| Compound | Symmetry | Functional | Remark | Energy of mixing from GaAl3N2Sb2 and GaAl3N2As2 in the Cmm2 structure [meV/atom] |
|---|---|---|---|---|
| GaAl3N2SbAs | Cm | AM05 | doubtful: it includes the strain energy of another functional's geometry | 21.84 |